compound; symmetry; system; theory; remark; result
Ga2 Sr2 Zn1(0 1 0) surface; C2/m; film 9.4 angstroms in thickness; HSE06; -; DOS near EF (about ±0.2 eV) 0.432 states/eV per atom
TiGaAl; I41/amd; (001) surface, 18.0 Å film; SG4; -; DOS near EF (about ±0.2 eV) 0.449 states/eV per atom
Fe1 Ge2 Nb1(1 0 0) surface; P4/nmm; film 5.4 angstroms in thickness; HSE06; -; "DOS near EF (about ±0.2 eV) 0.398 states/eV per atom; electron spin polarization in an energy window around EF -23.95 %; largest atomic spin magnetic moment 3.159 Bohr magnetons"
BaSr2Zn; P4mm; -; PBEsol; -; "DOS near EF (about ±0.2 eV) 1.029 states/eV per atom; Hill shear modulus 11.35 GPa; Young's modulus E in the Hill approximation 27.69 GPa; elastic stiffness constant C11 35.84 GPa; elastic stiffness constant C12 5.50 GPa; elastic stiffness constant C13 9.88 GPa"
Al1 Y4 Zn3(10-10) surface; R-3m; film 7.2 angstroms in thickness; r2SCAN+D3(BJ); -; DOS near EF (about ±0.2 eV) 0.950 states/eV per atom
Ba1 In1 Mg1 Sr1(1 1 0) surface; F-43m; film 11.7 angstroms in thickness; r2SCAN+D3(BJ); -; DOS near EF (about ±0.2 eV) 0.614 states/eV per atom
Sb3 Te2; R-3m; -; PBEsol; -; "DOS near EF (about ±0.2 eV) 0.604 states/eV per atom; elastic stiffness constant C11 61.37 GPa; elastic stiffness constant C12 40.78 GPa; elastic stiffness constant C13 40.76 GPa; elastic stiffness constant C33 60.66 GPa; elastic stiffness constant C44 -6.99 GPa"
Ge1 Ti1 Zr1(0 0 1) surface; I4/mmm; film 14.8 angstroms in thickness; optB88-vdW; -; DOS near EF (about ±0.2 eV) 1.127 states/eV per atom
Ge1 Ti2(0 0 1) surface; I4/mmm; film 21.4 angstroms in thickness; LDA; -; DOS near EF (about ±0.2 eV) 1.128 states/eV per atom
Be6 Ni1 Zn1; R-3m; -; HSE06; -; DOS near EF (about ±0.2 eV) 0.158 states/eV per atom
In1 Mg2 N1; -; (11-20) surface slab, around 8 Å in thickness, indices relative to the ordered structure's axes; EV93; doubtful; DOS near EF (about ±0.2 eV) 0.298 states/eV per atom
FeCoPI; Pmm2; sheet, 3 layers; rev-vdW-DF2; -; DOS near EF (about ±0.2 eV) 0.612 states/eV per atom
Pt1 Rh1 Sc1 Zn1; F-43m; -; vdW-DF2; -; "DOS near EF (about ±0.2 eV) 0.495 states/eV per atom; average vF 3.741 10⁵ m/s"
Se3 Sn3 Te1(1 0 0) surface; P2₁/m; film 8.8 angstroms in thickness; SOGGA; -; DOS near EF (about ±0.2 eV) 0.315 states/eV per atom
Fe4 Mo1 V5(1 1 0) surface; P4/mmm; film 8.2 angstroms in thickness; r²SCAN; doubtful; "DOS near EF (about ±0.2 eV) 0.878 states/eV per atom; electron spin polarization in an energy window around EF -17.63 %; largest atomic spin magnetic moment 2.733 Bohr magnetons"
In3 Pd2 Sr2(0 0 1) surface; C2/m; film 13.9 angstroms in thickness; r2SCAN+D3(BJ)-ATM; -; DOS near EF (about ±0.2 eV) 0.559 states/eV per atom
Fe1 Mn5; -; (010) surface slab, thickness ≈ 11 Å; HISS; doubtful: the run may have ended in a false, metastable or unconverged electronic or spin state; "DOS near EF (about ±0.2 eV) 0.301 states/eV per atom; electron spin polarization in an energy window around EF -2.10 %; largest atomic spin magnetic moment 4.013 Bohr magnetons"
Cr1 Ta3; -; (110) surface slab, ca. 9 Å thick, outermost chromium exchanged for manganese; r²SCAN; -; DOS near EF (about ±0.2 eV) 0.963 states/eV per atom
Ir1 Pt3 Sb8(0001) surface; R-3; film 11.2 angstroms in thickness; PBEsol; doubtful; DOS near EF (about ±0.2 eV) 0.479 states/eV per atom
PtCuZn3; C2/c; -; optPBE-vdW; -; DOS near EF (about ±0.2 eV) 0.302 states/eV per atom
Ir1 Nb1(1 0 0) surface; Pmma; film 13.7 angstroms in thickness; PBEsol; -; DOS near EF (about ±0.2 eV) 0.640 states/eV per atom
Co3 Fe4 Pd1(1 1 0) surface; I4₁/amd; film 6.1 angstroms in thickness; PBEsol; -; "DOS near EF (about ±0.2 eV) 0.716 states/eV per atom; electron spin polarization in an energy window around EF -58.72 %; largest atomic spin magnetic moment 3.007 Bohr magnetons"
C2 Mo3 N2 Ta1(11-20) surface; P-6m2; film 5.8 angstroms in thickness; r2SCAN+SOC; -; DOS near EF (about ±0.2 eV) 0.601 states/eV per atom
Mo1 Ta2; C2/m; -; PBEsol; -; DOS near EF (about ±0.2 eV) 0.810 states/eV per atom